Simulation summary

cubic PtCdSn (space group #216) / r²SCAN / heat of formation: -0.44 eV per atom
hexagonal CrP (space group #187) / r²SCAN / heat of formation: -0.39 eV per atom; vs experiment: CrP (Pnma): formation enthalpy = -106.7 kJ/mol, or -0.5529 eV/atom (298 K, relative to red phosphorus)